Calculated properties

| Formula | Symmetry | Case | Functional | Result |
|---|---|---|---|---|
| Al2NiRu2 | I4mm, #107 | uniaxial ε_[001] = +2.4%, ε⊥ = 0 | DFT (r2SCAN) | average nearest-neighbor distance ⟨dNN⟩ 2.555 Å; shortest Ni–neighbor distance in the first coordination shell 2.517 Å; maximum distance from Ni to its first-shell neighbors 3.099 Å |
| AlGa2In3P6 | Pm, #6 | shear strain of +6.75% between the [010] and [100] directions | DFT (r2SCAN) | average nearest-neighbor distance ⟨dNN⟩ 2.397 Å; shortest Al–neighbor distance in the first coordination shell 2.350 Å; maximum distance from Al to its first-shell neighbors 2.441 Å |
| BaCuPSe4 | I-4, #82 | lattice parameters set to BaCuPS4 values | DFT (r2SCAN) | average nearest-neighbor distance ⟨dNN⟩ 2.374 Å; ⟨d⟩ from the Se site to its 2 NNs 2.275 Å |
| CrF6K | R-3, #148 | magnetic ordering: 120° spiral | DFT-PBEsol | average nearest-neighbor distance ⟨dNN⟩ 1.905 Å |
| ordered Sn0.5Ge0.5Bi2Se4 | - | two-dimensional crystal, biaxial in-plane strain ε = +1% | r²SCAN+D3(BJ) | average nearest-neighbor distance ⟨dNN⟩ 2.825 Å; thickness d from the bottommost to the topmost atom 10.75 Å; shortest Bi–neighbor distance in the first coordination shell 2.842 Å; maximum distance from Bi to its first-shell neighbors 3.086 Å |
| Au3V2Zn | P4/mmm, #123 | lattice parameters set to V2Pt3Zn values | DFT (r2SCAN) | average nearest-neighbor distance ⟨dNN⟩ 2.698 Å; ⟨d⟩ from the Au site to its 12 NNs 2.713 Å |
| AsCCo2Cr4 | P-3m1, #164 | lattice parameters set to Cr4Zn2CAs values | DFT-PBEsol | average nearest-neighbor distance ⟨dNN⟩ 2.280 Å; ⟨d⟩ from the Co site to its 12 NNs 2.657 Å |
| BiTaO4 | P2/c | on the lattice of InTaO4 | DFT (r2SCAN) | average nearest-neighbor distance ⟨dNN⟩ 1.953 Å; ⟨d⟩ from the Bi site to its 6 NNs 2.295 Å |
| ordered HfSn0.5Ge0.5O4 | Cmmm, #65 | lattice parameters set to Hf2TiGeO8 values | DFT (r2SCAN) | average nearest-neighbor distance ⟨dNN⟩ 1.946 Å; ⟨d⟩ from the Sn site to its 6 NNs 2.048 Å |
| MoS2Te2Ti | P-6m2, #187 | +2.25% biaxial (0001) strain at constant perpendicular cell length | rev-vdW-DF2 | average nearest-neighbor distance ⟨dNN⟩ 2.613 Å; shortest Ti–neighbor distance in the first coordination shell 2.497 Å; maximum distance from Ti to its first-shell neighbors 2.497 Å |
| Ir5Ta | C2/m, #12 | lattice parameters set to TaPt5 values | DFT (r2SCAN) | average nearest-neighbor distance ⟨dNN⟩ 2.757 Å; ⟨d⟩ from the Ir site to its 12 NNs 2.801 Å |
| Cs3H3MoO3 | R3, #146 | lattice parameters set to Cs3MoO3F3 values | hybrid DFT (HSE06) | average nearest-neighbor distance ⟨dNN⟩ 2.186 Å; average H-site bond length (first coordination sphere) 1.858 Å |